Calculated properties

## 3R-CuInO2
DFT (r2SCAN) results
mean electron effective mass: 0.50 electron masses

## tetragonal ZrGeSi4N8 [I-4, No. 82]
GFN1-xTB (tight binding) results
mean electron effective mass: 4.13 electron masses

## alpha-Si3N4 [P31c], +1% biaxial strain in the (0001) plane, other dimensions held
DFT-PBEsol results
mean electron effective mass: 0.71 electron masses
observed: Si3N4 (amorphous): electron mass = 0.5 m_e (film, approximate value)

## trigonal ordered Mg0.5Cd0.5Te [P3m1, No. 156], under biaxial strain of +1.5% in the (0001) plane
DFT (LDA) results
mean electron effective mass: 0.10 electron masses

## orthorhombic ordered AlP0.25As0.5Sb0.25 [Amm2, No. 38]
DFT-PBE results
mean electron effective mass: 0.14 electron masses

## tetragonal ordered Ba0.5Ca0.5HfO3 [P4/mmm, No. 123], pressurized to 10 GPa
rSCAN results
mean electron effective mass: 0.48 electron masses

## InGaSSe [P3m1], -3% biaxial strain in the (0001) plane
DFT (LDA) results
mean electron effective mass: 0.12 electron masses

## monoclinic Li2GeS3 [Cc, No. 9], sheared by +2.25% between the [001] and [010] axes
DFT (LDA) results
mean electron effective mass: 0.52 electron masses

## Mg2CdGe3O6 [Cm]
revPBE results
mean electron effective mass: 0.47 electron masses

## trigonal ordered WSe1.5Te0.5 [P3m1, No. 156]
PBE+D3(BJ) results
mean electron effective mass: 0.45 electron masses

## NiAs-type MgTe [P63/mmc], +2% biaxial strain in the (10-10) plane
DFT-PBEsol results
mean electron effective mass: 0.28 electron masses

## wolframite-type ScTaO4, +3% strain along [001], no Poisson relaxation
DFT (r2SCAN) results
remark: doubtful
mean electron effective mass: 1.78 electron masses